formula & space group & system & method & remark & result & measured \\
\hline
tetragonal Fe$_{4}$Ni$_{5}$(100) surface & #139 & film thickness 11.3 Å & HISS & - & calculated band gap 0.00 eV & - \\
tetragonal RuPt$_{4}$ & #87 & neutral vacant Pt site ($\mathrm{Va_{Pt}}$), 30-atom supercell, Pt-rich conditions & SevenNet-l3i5 (machine-learned potential) & - & defect formation energy 0.97 eV & - \\
hexagonal TaReSi & #189 & - & PBEsol & - & volume 14.6 Å³ per atom & - \\
Sc2MnRh3 & P-3m1 & - & PET-OMat-S (machine-learned potential) & - & lowest optical phonon at the zone centre (negative if imaginary) 136.0 cm⁻¹ & - \\
tetragonal Ta$_{4}$Ru(110) surface & #87 & film thickness 15.3 Å & PBEsol & - & density of states within about 0.2 eV of the Fermi level 0.943 states/eV per atom & - \\
hexagonal AuAg$_{2}$ & #189 & substitutional Pd impurity at the Au site ($\mathrm{Pd_{Au}}$) (site 1 of 2), 1 of 9 replaced & PBEsol & - & density of states within about 0.4 eV of the Fermi level 0.288 states/eV per atom & - \\
Mg2C3 & Pnnm & (001) surface, 3.7 Å film & HISS & - & calculated band gap 2.48 eV & - \\
Y3Rh2PdIn3 & P-62m & - & r²SCAN & - & energy of formation -0.87 eV per atom & - \\
monoclinic MgZn$_{7}$SSe$_{7}$ & #8 & neutral vacant Se site ($\mathrm{Va_{Se}}$) (site 5 of 5), 32-atom supercell & HSE06 & - & calculated widest gap near the Fermi level 2.634 eV; calculated gap between filled and empty levels 2.634 eV & - \\
tetragonal Au$_{2}$Cu$_{2}$Sn & #107 & neutral vacant Cu site ($\mathrm{Va_{Cu}}$) (9-fold site), 25-atom supercell & PBEsol & - & density of states within about 0.4 eV of the Fermi level 0.310 states/eV per atom & - \\
stannite Cu$_{2}$HgGeS$_{4}$ & #121 & substitutional Pt impurity at the Cu site ($\mathrm{Pt_{Cu}}$), doped with 10% platinum & r²SCAN & doubtful: the cells may differ in a second way, such as a distortion that only some of them made, so their differences needn't come from the stated change & mean distance from the doped site to its 4 nearest neighbours 2.471 Å & - \\
trigonal NiAl & #156 & - & PBEsol & - & lattice constant a 2.719 Å; lattice constant c 11.69 Å; density 5.706 g/cm³; mean distance to the nearest neighbour 2.421 Å; shortest distance between two atoms 2.403 Å & NiAl (B2, Pm-3m): density = 5.9 g/cm³ (approximate) \\
triclinic Zn$_{2}$Sn$_{2}$NAs$_{3}$ & #1 & - & PBEsol & - & lattice constant a 5.554 Å; lattice constant b 5.618 Å; lattice constant c 6.750 Å; density 5.867 g/cm³; mean distance to the nearest neighbour 2.218 Å; mean distance from N to its 4 nearest neighbours 2.082 Å & - \\
tetragonal Pt$_{6}$PdAl & #123 & neutral vacant Al site ($\mathrm{Va_{Al}}$), 32-atom supercell & PBEsol & - & density of states within about 0.4 eV of the Fermi level 1.009 states/eV per atom & - \\
tetragonal MgZn$_{2}$Te$_{3}$(100) surface & #119 & film thickness 10.9 Å & MACE-MPA-0+D3(BJ) (machine-learned potential) & - & surface energy 0.42 J/m² & - \\
tetragonal Rb$_{2}$ZnGeSe$_{4}$ & #121 & substitutional Li impurity at the Zn site ($\mathrm{Li_{Zn}}$), 1 of 4 replaced & HSE06 & - & calculated widest gap near the Fermi level 2.792 eV; calculated gap between filled and empty levels 0.000 eV & - \\